r2SCAN+rVV10 predicts that the reaction Al-O + H2S → Al-SH + H-O of one molecule with one Al-O bond in non-crystalline Al$_2$O$_3$ (at one 1.88 Å bond picked for a low transition state and for a low product, with the attacked Al bonded to 5 O, and the leaving O to 3 Al at angles of 94° and 131° to the bond, with the molecule beside it, before it reacts) (remark: a learned potential made the glass; other bonds change too) has a d(Al–O) between the attacked and leaving atoms of 1.90 angstrom, a d(Al–S) between the attacked atom and the S from the molecule of 2.81 angstrom, a distance between the S of the molecule and the transferred H of 1.33 angstrom and a r(leaving O···transferred H) of 2.41 angstrom.